Simulation summary

1. an extra H atom in amorphous WSi2, mean over cells, without zero-point energy: RPBE on rescaled r²SCAN geometries (remark: not checked against measurements; a cell of the glass isn't fully settled; a learned potential made the glass) energy of solution per solute atom at the most favorable site with respect to gas-phase H$_{2}$ 0.16 eV
2. single O atom inserted into amorphous MoN, 1 cell, minimum-energy site, neighbor distances d(Mo) = 2.07, 2.07, 2.15, 2.22 Å, excl. ZPE: PBEsol on rescaled r²SCAN geometries (remark: not checked against measurements; a learned potential made the glass) solution energy per atom at the energetically most favourable site, relative to spin-triplet O$_{2}$(g) -2.72 eV